{"compound": "CsSb₂Se₄", "space_group": "P1̄", "method": "r2SCAN+rVV10", "formation energy [eV per atom]": -0.61}
{"compound": "UHfNb₂C₄", "space_group": "R3m", "method": "DFT-r2SCAN", "formation energy [eV per atom]": -0.67}